When the (101) Hg₂SiS₄ surface (I4̄2m, #121) (10.1 Å film) is calculated with DFT-HSE06, the electron affinity (EA) is 4.1 eV. We ran r2SCAN+rVV10 on the (010) Cu₃InO₂ surface (Cmce, #64) (11.0 Å film) and found that its electron affinity (EA) is 4.3 eV.